First-principles data

Compound, Symmetry, Theory, Mean atomic volume [Å³ per atom]
full-Heusler TaFe2Al, Fm-3m, mBEEF, 12